Computed values

- amorphous In-Ga-Zn-O (In:Ga:Zn = 1:4:1), O atom (bonded to 3 Ga; 3.04 Å from the defect) at an O vacancy (charge 0; the missing O was bonded to 1 In and 1 Ga; nearest metals Ga at 1.6 Å, In at 1.7 Å, Ga at 2.8 Å, Zn at 3.0 Å and Ga at 3.7 Å): LAK on r²SCAN geometries (remark: such values missed their lab check; a learned potential made the glass) quadrupole coupling C_Q of ¹⁷O -3.66 MHz